{"formula": "clean GaN(10-10) surface", "case": "N atom (bonded to 2 C and Ti, and to Ga of the surface; one of 2 alike) of intact adsorbed Ti(NMe2)4, coverage 1.01 per nm²", "xc": "r2SCAN ΔSCF on r2SCAN+rVV10 geometries", "remark": "not checked against measurements; partly dissociated, with a bond stretched by over 18%", "ΔBE(N 1s) vs. N bonded to 2 C and Ti in Ti(NMe2)4(g) [eV]": 0.71, "initial-state part of the N 1s shift (relative to N bonded to 2 C and Ti in gaseous Ti(NMe2)4) [eV]": 1.88, "final-state (screening) part of the N 1s shift (relative to N bonded to 2 C and Ti in gaseous Ti(NMe2)4) [eV]": -1.17}
{"formula": "thermal ALD of Ir on Ir(100) from Ir(C2H4)2Cp, then O3", "case": "doses: 10 Pa for 2 s then 100 Pa for 10 s, with 5 s purges", "xc": "a mean-field microkinetic model on r2SCAN+rVV10//rev-vdW-DF2 (worse than guessing on published processes)", "remark": "this model missed its lab check; the model has no sink for the precursor's carbon, so any that stays limits growth; self-limited growth", "net areal density of Ir atoms added per cycle at 100 °C [atoms/nm²]": 1.7, "net areal density of Ir atoms added per cycle at 200 °C [atoms/nm²]": 2.2, "net areal density of Ir atoms added per cycle at 300 °C [atoms/nm²]": 2.3, "net areal density of Ir atoms added per cycle at 400 °C [atoms/nm²]": 2.1}
{"formula": "amorphous multicomponent oxide with In, Ga and Zn cations in a mole ratio of 4:1:1", "case": "In atom (bonded to 6 O at 2.13 to 2.30 Å), defect-free, quenched sample 7", "xc": "r2SCAN with semicore states", "remark": "such values missed their lab check, which had only other elements; a learned potential made the glass", "¹¹⁵In nuclear quadrupole coupling constant (C_Q) [MHz]": 154}
{"formula": "clean m-HfO2(-111)", "case": "C atom (bonded to H and 2 C; one of 4 alike) of intact adsorbed benzotriazole, coverage 0.76 per nm²", "xc": "r2SCAN on r2SCAN+rVV10 geometries", "remark": "at best metastable, as a reacted form is lower; less sure, as electrons probably drifted into a level that the hole pulls down", "final-state Bader charge of C, including the core-hole charge [e]": -1.24, "Bader electrons gained by the adsorbate upon core-hole creation (overestimates the charge transfer)": 0.16}
{"formula": "amorphous In-Zn oxide (In:Zn = 1:1)", "case": "O atom (bonded to 3 In; to 4 In without the defect; 3.91 Å from the defect) at an O vacancy holding two H (charge +2; as one H on metal and a hydroxyl; the missing O was bonded to 2 In and 2 Zn; nearest metals Zn at 1.9 Å, In at 2.1 Å, Zn at 2.6 Å, In at 3.0 Å and In at 3.6 Å)", "xc": "DFT (r2SCAN)", "remark": "not checked against measurements; a learned potential made the glass; without the cell's charged background, about 0.2 eV higher per unit of positive charge; with the core hole its sign may differ", "initial-state chemical shift of the O 1s binding energy from its mean in the defect-free film [eV]": -0.18, "initial-state O 1s core-level binding energy shift relative to the same atom in the defect-free structure [eV]": -0.10}
{"formula": "2H-MoTe2", "sg": "P63/mmc", "case": "Sr on Mo's site, in the growth that favours it most, with chemical potentials relative to the elements of -4.04 eV for Sr and -0.92 eV for Mo", "xc": "r2SCAN+rVV10 with HSE06 band edges", "remark": "the defect may not keep this charge in a larger cell; not checked against measurements", "ΔEf(q = +1) with the Fermi energy at the VBM [eV]": 4.96}
{"formula": "cubic C", "sg": "Fd-3m", "case": "Ga substitutional, charge +1, spin 1, about C3v symmetry, nucleus: C with 4 C at 1.53 to 1.54 Å, 3.73 Å from the atom with the most spin, mean of 6 alike", "xc": "r2SCAN on HSE06 geometries", "remark": "probably depends on the cell's size", "atomic spin population (Voronoi partitioning) [electrons]": 0.012}
{"formula": "sinoite (N2OSi2)", "case": "Cu at the Si position, net spin 3 μB at charge 0 and 2 μB at charge -1", "xc": "DD-r2SCAN", "remark": "a real capture probably passes through an excited state; from an extrapolated curve; such barriers missed their lab check, and real ones can be far lower", "height of the crossing point above the initial-state minimum in the configuration coordinate diagram, hole capture at q = -1 [eV]": 0.42}
{"formula": "amorphous In-Ga-O with In:Ga = 1:5", "case": "O atom (bonded to 3 Ga; to 1 In and 3 Ga without the defect; 2.79 Å from the defect) at an O vacancy holding two H (charge +2; as one H on metal and a hydroxyl; the missing O was bonded to 3 Ga; nearest metals Ga at 1.8 Å, Ga at 2.1 Å, Ga at 2.1 Å, Ga at 3.1 Å and Ga at 3.6 Å)", "xc": "HSE06 on r2SCAN geometries", "remark": "such values missed their lab check; a learned potential made the glass", "¹⁷O quadrupolar coupling constant C_Q [MHz]": 5.76}
{"formula": "the reaction Al(C2H5)(acac)* → Al(C2H5)* + acac* on Al/Cu-terminated θ-CuAl2(101)", "case": "acac: acetylacetonate", "xc": "RPBE//rev-vdW-DF2", "activation energy (Ea) relative to the adsorbed reactant state [eV]": 0.97}
{"formula": "β-CSi", "case": "interstitial Fe, neutral, 2 unpaired electrons", "xc": "HSE06 (partly with r2SCAN force constants) + T-matrix", "remark": "not checked against measurements; leaves out scattering by the defect's spin or reorientation; from a small supercell, whose images affect the defect strongly", "frequency of the lowest phonon-scattering resonance, sharp or broad, determined from scattering phase shifts [THz]": 4.7}
{"formula": "second transition state of water-phase Si-N scission in the silicon nitride model Si(NH2)2(OH)-NH2 by a HF/H3PO4 etchant", "case": "3 further explicit waters, etchant at 1 mol/L, its parts already together, associative path; at this point: 2 H transfers", "xc": "ωB97M-V/SMD//B3LYP-D4", "Wiberg bond order between the central Si and the leaving N": 0.43, "IAO partial charge of the central Si [e]": 1.81, "charge of the departing N atom in the intrinsic atomic orbital basis [e]": -0.78}